- Si(100)-(2×1), with one H on each dimer atom, surface Si atom (bonded to 3 Si, and to Al of the adsorbate; level with the adsorbate-free surface's top heavy atom) beside the adsorbed product of the step Si-H* + AlCl3 → Si-AlCl2* + HCl, coverage 0.85 per nm²: HSE06 ΔSCF on r2SCAN+rVV10 geometries (remark: its lab check passed, but had no case like this; the product may have lower forms) binding energy E_b of the silicon 2p3/2 level with respect to the vacuum level of the surface without adsorbates (calibrated to one measured line) 103.97 eV, XPS chemical shift of Si 2p3/2 from the substrate component 0.06 eV
- dried a-SiO2 with strained, exposed Si atoms and 1.4 free OH groups per nm², surface Si atom (bonded to 3 O, and to C of the adsorbate; 1.3 Å below the adsorbate-free surface's top heavy atom) beside reacted CO (inserted into a surface Si-O bond), coverage 0.69 per nm²: HSE06 ΔSCF on r2SCAN+rVV10 geometries (remark: its lab check passed, but had no case like this; one small patch, and a learned potential made the glass; the surface is metastable, as it has a lower form; other products may be lower) binding energy E_b of the silicon 2p3/2 level with respect to the vacuum level of the surface without adsorbates (calibrated to one measured line) 108.94 eV, XPS chemical shift of Si 2p3/2 from the substrate component 0.09 eV